Within r2SCAN, an In atom (bonded to 5 O; 3.55 Å from the defect) at an O vacancy (charge 0; the missing O was bonded to 2 In and 1 Ga; nearest metals Ga at 1.7 Å, In at 1.9 Å, In at 2.7 Å, In at 3.5 Å and In at 3.6 Å) in amorphous form of InGaZnO4 (remark: such values missed their lab check, which had only other elements; a learned potential made the glass) is found to have a quadrupole coupling C_Q of ¹¹⁵In of 136 MHz and a field-gradient asymmetry η of 0.42.